With WC, we obtain for vanadium(II) selenide in Cmcm, No. 63 a calculated band gap of 0.29 eV.

With MACE-MPA-0 (machine-learned potential), we obtain for HfCo2Ni2Ga3 in P-4m2, No. 115 a bulk elastic modulus of 162 GPa.